First-principles data

K2FeGeTe4 [I-42m] by r²SCAN+rVV10 -> enthalpy of formation -0.57 eV atom⁻¹
RhRuAl2 [Fm-3m] by BEEF-vdW (remark: without LO-TO splitting) -> highest-frequency Γ mode without LO–TO splitting 331 1/cm
In3GaAs4 [P-4m2], +1.5% biaxial strain in the (110) plane by AM05 -> volume per atom 27.4 Å^3/atom
In4SeS3 [Cm], +1% biaxial strain in the (100) plane by LDA (VWN) -> calculated smallest direct gap 0.267 eV
Ca2AuP [Fm-3m] by DFT-PBEsol -> Hill shear modulus 35.31 GPa, Young's modulus E in the Hill approximation 88.75 GPa, c11 131.7 GPa, c12 25.33 GPa, c44 26.69 GPa
Ti2Co [I4/mcm] by DFT-r2SCAN -> enthalpy of formation -0.20 eV atom⁻¹
Sr3Ga3Ge2SbO14 [P321] by DD-RSH-CAM -> calculated bandgap energy 7.13 eV
CaScCu2Si2 [P-3m1] by DFT-PBEsol -> enthalpy of formation -0.58 eV atom⁻¹